Simulation summary

Compound & Space group & Functional & Remark & Result \\
\hline
CO2 & Pbcn, orthorhombic & LDA & doubtful & hole effective mass (harmonic mean over directions) 3.482 m0 \\
Cs3Au2I & P4/mmm, tetragonal & PBEsol & - & hole effective mass (harmonic mean over directions) 0.309 m0; shear modulus (VRH average) 8.26 GPa; Young's modulus (Voigt–Reuss–Hill average) 20.68 GPa; elastic constant C11 24.55 GPa; elastic constant C12 8.92 GPa \\
CuNbO3 & R-3, rhombohedral & LDA & doubtful & hole effective mass (harmonic mean over directions) 4.436 m0 \\
InSb3STe5 & Cm, monoclinic & r2SCAN & doubtful & hole effective mass (harmonic mean over directions) 0.254 m0 \\